Simulation summary

With hybrid DFT (HSE06), we obtain for Ba2Pd2TeSeO12 (C2, no. 5) a formation enthalpy of -1.26 eV per atom.
With N12, we obtain for Hf2Fe7 (C2/m, no. 12) (remark: doubtful: it includes the strain energy of another functional's geometry) a formation enthalpy of -0.16 eV per atom.
Calculations on C7H5BrTe2 (P2_1, no. 4) with r2SCAN+D3(BJ) yield a formation enthalpy of 0.21 eV per atom.
With rVV10, we obtain for Rb2LiPF6 (Fm-3m, no. 225) a formation enthalpy of -2.64 eV per atom.
Calculations on ZrMoN2 (P3m1, no. 156) with DFT (r2SCAN) yield a formation enthalpy of -1.08 eV per atom.
Calculations on Fe2Si8As3P5 (P1) (P1 order with 53% unlike pairs) with MS0 (remark: doubtful: it includes the strain energy of another functional's geometry) yield a formation enthalpy of -0.19 eV per atom.
With DFT (r2SCAN), we obtain for Cu3As2O8 (P-1, no. 2) (remark: not the ground state) a formation enthalpy of -1.07 eV per atom. In the lab, Cu3As2O8 (P21/c) shows a formation enthalpy of -1522.6 kJ/mol, or -1.2139 eV/atom (298 K).
Calculations on Ir3Te4 (R-3m) with rev-vdW-DF2 yield a formation enthalpy of -0.03 eV per atom.
With DFT (LDA), we obtain for SnSi2 (I4/mmm, no. 139) (remark: doubtful: it includes the strain energy of another functional's geometry) a formation enthalpy of 0.33 eV per atom.
With hybrid DFT (HSE06), we obtain for SrMg2Sb2O8 (P-3, no. 147) a formation enthalpy of -2.04 eV per atom.
With optB88-vdW, we obtain for Ag3Sn (Imm2) a formation enthalpy of 0.05 eV per atom. Experiment gives Ag3Sn (ε, Pmmn) a formation enthalpy of -16.7 kJ/mol (298 K, nominal composition Ag0.744Sn0.256, tin solution calorimetry).
With r2SCAN+rVV10, we obtain for Sr4Ru2CoNiSi4 (Aem2) a formation enthalpy of -0.54 eV per atom.
Calculations on Cu2HgPbSe2Te2 (C2, no. 5) with MACE-MPA-0 (machine-learned potential) yield a formation enthalpy of -0.17 eV per atom.
With DFT (r2SCAN), we obtain for Co4PtNi4 (I4/mmm) a formation enthalpy of -0.06 eV per atom.
With DFT (LDA), we obtain for Ge2Ga2Te5 (P-3m1, no. 164) (remark: doubtful: it includes the strain energy of another functional's geometry) a formation enthalpy of -0.13 eV per atom.
With DFT (r2SCAN), we obtain for BaYSb (I4/mmm) a formation enthalpy of -1.01 eV per atom.
Calculations on Ca2MnO4 (I4/mmm, no. 139) with WC (remark: not the ground state; doubtful: it includes the strain energy of another functional's geometry) yield a formation enthalpy of -2.72 eV per atom.
Calculations on CrCo3S4 (P-43m, no. 215) with PET-OMat-S (machine-learned potential) yield a formation enthalpy of -0.50 eV per atom.
With r2SCAN+D3(BJ), we obtain for Sb3AsTe3 (R-3m, no. 166) a formation enthalpy of -0.07 eV per atom.
Calculations on PbSnSe3 (Amm2, no. 38) with WC (remark: doubtful: it includes the strain energy of another functional's geometry) yield a formation enthalpy of -0.23 eV per atom.
With r2SCAN+D4, we obtain for Cs3BiBr6 (Fm-3m, no. 225) a formation enthalpy of -1.70 eV per atom.
With optPBE-vdW, we obtain for Pt5Ag3 (Amm2, no. 38) (remark: doubtful: it includes the strain energy of another functional's geometry) a formation enthalpy of -0.01 eV per atom.
Calculations on Ba3SiSe (Imma) with DFT (LDA) yield a formation enthalpy of -0.98 eV per atom.
With DFT (LDA), we obtain for Au4Pd4Ge (I4/mmm, no. 139) (remark: doubtful: it includes the strain energy of another functional's geometry) a formation enthalpy of -0.10 eV per atom.
With hybrid DFT (HSE06), we obtain for W2Pt4Ni3 (C2/m) (remark: doubtful: it includes the strain energy of another functional's geometry) a formation enthalpy of -0.25 eV per atom.
With rVV10, we obtain for BaSbS2F (P2_1/c, no. 14) a formation enthalpy of -1.94 eV per atom.
With r2SCAN-L, we obtain for ordered Hf1.5Zr1.5Ru2Ir (P4/mmm, no. 123) (remark: doubtful: it includes the strain energy of another functional's geometry) a formation enthalpy of -0.80 eV per atom.
With OFR2, we obtain for AuAgCu2In (R3m) a formation enthalpy of 0.12 eV per atom.
With DFT (r2SCAN), we obtain for CuAlSe2 (R3m) a formation enthalpy of -0.66 eV per atom.
With SevenNet-0 (machine-learned potential), we obtain for La2PbSnO6 (R3) a formation enthalpy of -2.44 eV per atom.
With SCAN, we obtain for MoAl5 (R-3c, no. 167) (remark: doubtful: it includes the strain energy of another functional's geometry) a formation enthalpy of -0.27 eV per atom.
With DFT (PBEsol), we obtain for Li4PtO4 (I4/m, no. 87) a formation enthalpy of -1.47 eV per atom.